Crystal & Symmetry & Method & Remark & Excess enthalpy over a mechanical mixture of Fm-3m Cs2NaInCl6 and Fm-3m Cs2NaInBr6 [meV/atom] \\
\hline
InNaCs2Br2Cl4 & I4/mmm, tetragonal & hybrid DFT (HSE06) & doubtful: it includes the strain energy of another functional's geometry & 4.627 \\